compound  case  method  remark  average interatomic distance in the bonds that stretch [Å]
OH-terminated α-cristobalite SiO2(101) with 4.9 single Si-OH groups per nm²  band of the Hf-O stretch of O bonded to Hf and Sn (one mode per cell) at the reacting site after the step Sn-O-H* + HfCl4 → Sn-O-HfCl3* + HCl (earlier: SnCl4 binds at O-H and loses Cl as HCl, then H2O replaces the grafted group's Cl with OH, releasing HCl (three times)), cell covering 1.6 square nanometres  PBEsol  the product may have lower forms  1.979